First-principles data

Task: estimate the DD-PBE0 on HSE06 geometries result for a defect pair of a magnesium dopant on a hafnium site and the copper interstitial in monoclinic hafnium oxide (charge +2, spin 1/2, about C1 symmetry, nucleus: Cu with 4 O at 1.81 to 1.84 Å, 1 Mg at 2.49 Å and 1 Hf at 2.65 Å, part of the defect, 3.57 Å from the atom with the most spin).
Answer: net spin within the atom's Voronoi cell -0.001 electrons